Computed values

non-crystalline InGaZnO4 formed by cooling at 270 kelvin per picosecond, O atom (bonded to 2 Ga and 1 Zn; 3.61 Å from the defect) at an O vacancy (charge 0; the missing O was bonded to 2 In and 1 Ga; nearest metals In at 1.7 Å, In at 2.1 Å, Ga at 2.4 Å, Ga at 3.1 Å and Ga at 3.4 Å); r2SCAN (remark: such values missed their lab check; a learned potential made the glass; the structure isn't a minimum in HSE06); ¹⁷O quadrupolar coupling constant C_Q 5.20 MHz; quadrupole asymmetry parameter η 0.84